Simulation summary

According to MACE-MPA-0 (machine-learned potential), a sheet of BiSbS3 (+1.6% biaxial strain in its plane) has an E<sub>strain</sub> of 3.236 meV/atom and an average in-plane stress (tensile positive) of 1.126 N/m.
At the DFT-PBE level, monoclinic PbCdTe<sub>2</sub> [C2/m, #12] (biaxial ε<sub>∥</sub> = -1%, (001) plane) shows an E<sub>strain</sub> of 1.587 meV/atom and an average in-plane stress (tensile positive) of -0.754 GPa.
At the DFT-PBEsol level, monoclinic Fe<sub>2</sub>Co<sub>2</sub>BC [Pm, #6] (+3% axial strain along [100] at fixed cross-section) (remark: doubtful) shows an E<sub>strain</sub> of 8.495 meV/atom.
At the PET-OMat-S (machine-learned potential) level, monoclinic SnGe<sub>7</sub>Si<sub>4</sub> [Cm, #8] (under biaxial strain of -2.25% in the (010) plane, other dimensions fixed) shows an E<sub>strain</sub> of 12.58 meV/atom and an average in-plane stress (tensile positive) of -3.981 GPa.
At the MEAM (force field) level, trigonal MnFeCo<sub>4</sub>Ni<sub>2</sub> [P3m1, #156] (under biaxial strain of +2% in the (0001) plane, other dimensions fixed) shows an E<sub>strain</sub> of 11.73 meV/atom and an average in-plane stress (tensile positive) of 7.906 GPa.
According to DFT (r2SCAN), trigonal Al<sub>2</sub>NP [P3m1, #156] (under +6.75% shear between [0001] and [1-100]) has an E<sub>strain</sub> of 11.72 meV/atom and a shear stress of 3.611 GPa.
According to rigid-ion Morse (force field), rhombohedral MgZnSn<sub>2</sub>O<sub>6</sub> [R3, #146] (biaxial ε<sub>∥</sub> = -0.75%, (0001) plane) has an E<sub>strain</sub> of 1.391 meV/atom and an average in-plane stress (tensile positive) of -2.644 GPa.
At the PET-OMAD-S (machine-learned potential) level, monoclinic GeSi<sub>5</sub> [C2/m, #12] (+1% [010] uniaxial strain) shows an E<sub>strain</sub> of 0.741 meV/atom and a uniaxial tensile stress (negative in compression) of 1.200 GPa.